formula  symmetry  system  functional  remark  result
LaY  P-6m2  -  SevenNet-l3i5 (machine-learned potential)  -  enthalpy of formation 0.02 eV per atom
Mo3Co3Ge2Si2  Pm  -  GGA-PBEsol  -  near-Fermi-level density of states (DOS, window half-width ≈ 0.4 eV) 0.874 states/eV per atom
Na3Bi  Fm-3m  (110) surface, 10.8 Å film  LDA  -  electron work function 2.94 eV
ruthenium  -  (10-10) surface, film thickness 14.0 Å  GGA-PBEsol  -  mean nearest-neighbour (NN) spacing 2.611 Å; height difference between the highest and lowest nuclei in the film 12.21 Å; shortest interatomic distance 2.587 Å
ScZnAlO4  R3m  V_{Zn}[0], supercell of 28 atoms  GGA-PBEsol  -  total magnetization of the cell 2 Bohr magnetons; highest spin magnetic moment among all atomic sites 0.381 Bohr magnetons
CdTeMoO6  P-421m  two-dimensional crystal, 1 ML  PBE+D3(BJ)  -  ionisation energy 8.06 eV
SnGe2SeTe2  P3m1  -  rSCAN  doubtful  hole eff. mass (directional harmonic avg.) 0.119 m_0
ScIrAs  P31m  neutral As vacancy (next to 6 Ir and 3 Sc), 27-atom cell, from the pure elements  GGA-PBEsol  -  formation enthalpy 0.80 eV